First-principles data

Task: estimate the HSE06 hybrid DFT result for Co2TiSi2 (I4/mmm) (remark: doubtful: it includes the strain energy of another functional's geometry).
Answer: formation energy from the elements -0.46 eV/atom

Task: estimate the r2SCAN meta-GGA result for MgGa2SnN4 (Amm2).
Answer: strong optical absorption onset E_onset at 10 μm⁻¹ 2.911 eV, reflectance (589 nm) 18.85 %, real part of the complex refractive index at 589 nm 2.510, extinction coefficient k at 589 nm 0.226, real part of the complex refractive index at 193 nm 2.634 and extinction coefficient k at 193 nm 1.213